Calculated properties

Task: estimate the PBEsol result for a neutral Al-on-Zn antisite in Zn2CrAl3O8 (space group R-3m) (28-atom cell).
Answer: net spin moment of the cell 6.906 μB and largest spin moment on one atom 2.907 μB